First-principles data

With r²SCAN, we obtain for Li4SrPt (space group P6/mmm) a mass per unit volume of 4.21 g/cm³, an energy above the convex hull of competing phases of 90 meV per atom, a crystal binding energy relative to isolated atoms of 2.55 eV atom⁻¹ and a total density of states (TDOS) at E_F of 0.36 per eV per atom.